1. the asymmetric 43.2° grain boundary (5 -8 4)/(-10 -2 1) (Σ35) in fcc Rh: RPBE (remark: not checked against measurements) grain boundary energy per unit area 1.55 J/m2
2. asymmetric 48.9° grain boundary (1 -4 0)/(-10 -2 7) (Σ51) in CsCl-type NiAl: RPBE (remark: not checked against measurements) grain boundary energy per unit area 1.04 J/m2
3. 58° (5 -7 2 11)/(5 -3 -2 -1) asymmetric GB in hcp Ru: RPBE (remark: not checked against measurements) grain boundary energy per unit area 1.99 J/m2
4. the asymmetric 31° grain boundary (-5 -3 4)/(-3 2 1) in θ-CuAl2: DFT-PBEsol (remark: not checked against measurements) grain boundary energy per unit area 0.51 J/m2
5. the (21-33) twin boundary in WC-type WC: RPBE (remark: not checked against measurements) grain boundary energy per unit area 3.561 J/m2
6. the Σ25 (430)[001] symmetric tilt grain boundary in fcc Ir: DFT-r2SCAN (remark: this method missed its lab check) grain boundary energy per unit area 1.792 J/m2, area-normalized excess volume 0.35 angstrom
7. C54 TiSi<sub>2</sub> (211) twin boundary, with a the shortest axis and c the longest: DFT-r2SCAN (remark: not checked against measurements) grain boundary energy per unit area 1.61 J/m2, area-normalized excess volume 0.12 angstrom
8. Σ21 (4-21)[11-2] symmetric tilt grain boundary in rock-salt MgO: DFT-PBEsol (remark: not checked against measurements) grain boundary energy per unit area 2.254 J/m2
9. monoclinic ZrO<sub>2</sub> with a (-121) twin boundary: DFT-PBEsol (remark: not checked against measurements; a lower structure may exist) grain boundary energy per unit area 1.486 J/m2
10. Σ43 (556)[1-10] symmetric tilt grain boundary in bcc Ta: DFT-r2SCAN (remark: this method missed its lab check; a lower structure may exist; may depend on the cell's size) grain boundary energy per unit area 1.361 J/m2, area-normalized excess volume 0.23 angstrom
11. CsCl-type RuAl (-1 1 11)/(-7 7 5) asymmetric tilt GB (θ = 55.9° about [110]): RPBE (remark: not checked against measurements) grain boundary energy per unit area 1.51 J/m2
12. Σ3 (111)[1-10] symmetric tilt grain boundary in bcc Mo: DFT-r2SCAN (remark: this method missed its lab check) grain boundary energy per unit area 2.026 J/m2, area-normalized excess volume 0.26 angstrom
13. Σ3 [1-10] (110)/(114) ATGB in rocksalt HfN: DFT-r2SCAN (remark: not checked against measurements; a lower structure may exist) grain boundary energy per unit area 0.827 J/m2, BFV (boundary free volume per unit area) 0.50 angstrom
14. [010](302) symmetrical tilt boundary in rutile-type SnO<sub>2</sub>: DFT-r2SCAN (remark: not checked against measurements; a lower structure may exist) grain boundary energy per unit area 1.882 J/m2, BFV (boundary free volume per unit area) 0.15 angstrom
15. Σ13 (320)[001] symmetric tilt grain boundary in fluorite CoSi2: DFT-r2SCAN (remark: not checked against measurements; a lower structure may exist; may depend on the cell's size) grain boundary energy per unit area 1.078 J/m2, area-normalized excess volume -0.06 angstrom
16. Σ29 (520)[001] symmetric tilt grain boundary in bcc W: DFT-PBEsol (remark: the same calculation in r2SCAN missed its lab check) grain boundary energy per unit area 2.705 J/m2
17. Σ75 (7-51)[11-2] symmetric tilt grain boundary in rock-salt TiN: DFT-r2SCAN (remark: not checked against measurements) grain boundary energy per unit area 2.356 J/m2, BFV (boundary free volume per unit area) 0.48 angstrom
18. the Σ13 (510)[001] symmetric tilt grain boundary in fcc Ag: DFT-r2SCAN (remark: this method missed its lab check) grain boundary energy per unit area 0.545 J/m2, BFV (boundary free volume per unit area) 0.30 angstrom
19. (21-32) twin boundary in titanium with the hexagonal close-packed structure: RPBE (remark: the same calculation in r2SCAN missed its lab check; may depend on the cell's size) grain boundary energy per unit area 0.744 J/m2
20. (413) twin/matrix interface in β-Sn: DFT-r2SCAN (remark: this method missed its lab check; r2SCAN puts another bulk phase lower; a lower structure may exist; may depend on the cell's size; sensitive to the k-points) grain boundary energy per unit area 0.195 J/m2, BFV (boundary free volume per unit area) 0.16 angstrom
21. Σ5 (001) twist grain boundary in C11b WSi2: RPBE (remark: not checked against measurements; a lower structure may exist) grain boundary energy per unit area 2.109 J/m2
22. Σ25 (430)[001] symmetric tilt grain boundary in fcc Cu: DFT-r2SCAN (remark: this method missed its lab check) grain boundary energy per unit area 0.701 J/m2, area-normalized excess volume 0.18 angstrom
23. Σ35 (513)[11-2] symmetric tilt grain boundary in fcc Al: DFT-r2SCAN (remark: this method missed its lab check) grain boundary energy per unit area 0.581 J/m2, BFV (boundary free volume per unit area) 0.38 angstrom
24. Σ19 (331)[1-10] symmetric tilt grain boundary in rock-salt ZrN: DFT-PBEsol (remark: not checked against measurements) grain boundary energy per unit area 2.416 J/m2
25. (32-52) TB in MoP (WC structure): DFT-r2SCAN (remark: not checked against measurements) grain boundary energy per unit area 1.687 J/m2, area-normalized excess volume 0.23 angstrom
26. Σ3 (110) twist grain boundary in fluorite NiSi2: RPBE (remark: not checked against measurements) grain boundary energy per unit area 0.479 J/m2
27. CsCl-type IrAl Σ3 (11-1)/(-1-15)[1-10] asymmetric tilt grain boundary: RPBE (remark: not checked against measurements) grain boundary energy per unit area 0.718 J/m2
28. Σ13 (510)[001] symmetric tilt grain boundary in diamond-cubic Ge: DFT-PBEsol (remark: not checked against measurements; may depend on the cell's size) grain boundary energy per unit area 0.520 J/m2
29. Σ19 (532)[-111] symmetric tilt grain boundary in L12 Al3Sc: DFT-r2SCAN (remark: not checked against measurements) grain boundary energy per unit area 1.105 J/m2, area-normalized excess volume 0.34 angstrom
30. bcc Fe Σ13(320)[001] symmetric tilt GB: RPBE (remark: the same calculation in r2SCAN missed its lab check; may depend on the cell's size) grain boundary energy per unit area 1.405 J/m2
31. the (20-23)[1-210] symmetric tilt grain boundary in hcp Os: RPBE (remark: the same calculation in r2SCAN missed its lab check) grain boundary energy per unit area 2.082 J/m2
32. the Σ37 (750)[001] symmetric tilt grain boundary in bcc Nb: RPBE (remark: the same calculation in r2SCAN missed its lab check) grain boundary energy per unit area 0.787 J/m2